Compound & Space group & System & Theory & Result \\
\hline
Cu2Hf2TaZr3 & I4mm & - & BEEF-vdW & density of states within about 0.4 eV of the Fermi energy 0.944 states/eV per atom; mixing energy relative to HfZr2Cu and HfTa2Cu in the P4/mmm structure 19.63 meV per atom \\
O4Pd3 & Cmmm & - & GAM & density of states within about 0.4 eV of the Fermi energy 0.522 states/eV per atom \\
Br3IOTlW & Cm & - & r2SCAN+rVV10 & density of states within about 0.4 eV of the Fermi energy 0.548 states/eV per atom; Γ-point frequency of the computational cell's topmost phonon branch 435.2 cm⁻¹; mixing energy relative to WTlOBr4 and WTlOI4 in the C2/m structure -0.640 meV per atom \\
CoNb4PdTi6 & I4/mmm & +1% (110) biaxial strain & r2SCAN meta-GGA & density of states within about 0.4 eV of the Fermi energy 1.252 states/eV per atom; strain-induced change in total energy 0.998 meV per atom; mean in-plane stress σ∥ (positive = tensile) 0.981 GPa \\